Calculated properties

At the r2SCAN+rVV10 level, Li2Te·2H2O (Cmmm) shows a formation energy from the elements of -1.13 eV atom⁻¹. At the r2SCAN+rVV10 level, NaAlGeSe4 (I-4) shows a formation energy from the elements of -0.81 eV atom⁻¹. At the HSE06+D3 level, α-BiB3O6 (C2) shows a formation energy from the elements of -2.23 eV atom⁻¹. At the rev-vdW-DF2 level, YBiSeS2 (R3m) shows a formation energy from the elements of -1.26 eV atom⁻¹. At the revTPSS level, NiIr3Zn4 (Im-3m) shows a formation energy from the elements of -0.17 eV atom⁻¹. According to DFT (PBEsol), Ti11Mo5N15 (P4mm) has a formation energy from the elements of -1.47 eV atom⁻¹. At the r2SCAN+U level, CaLaCe2Al3SiO12 (C2/c) shows a formation energy from the elements of -3.57 eV atom⁻¹. At the r2SCAN meta-GGA level, RbTl3Cr2V2Cl12 (Pm) shows a formation energy from the elements of -1.54 eV atom⁻¹. According to r2SCAN+rVV10, Cs3TlCl4 (P4/mmm) has a formation energy from the elements of -2.04 eV atom⁻¹. At the r2SCAN meta-GGA level, Ru2ZrSn (Fm-3m) shows a formation energy from the elements of -0.66 eV atom⁻¹. At the r2SCAN meta-GGA level, HfSiSe (P4/nmm) shows a formation energy from the elements of -1.10 eV atom⁻¹. At the r2SCAN+rVV10 level, Rb3BAs2 (Immm) shows a formation energy from the elements of -0.48 eV atom⁻¹. At the r2SCAN meta-GGA level, Ca5Zn3Ge4O16 (P-1) shows a formation energy from the elements of -2.39 eV atom⁻¹. At the r2SCAN meta-GGA level, Ni6Cu3GaSi2 (P-3m1) shows a formation energy from the elements of -0.29 eV atom⁻¹. According to r2SCAN meta-GGA, Sc3Ti5N8 (R-3m) has a formation energy from the elements of -2.03 eV atom⁻¹. At the r2SCAN meta-GGA level, delafossite PrCuO2 shows a formation energy from the elements of -2.40 eV atom⁻¹.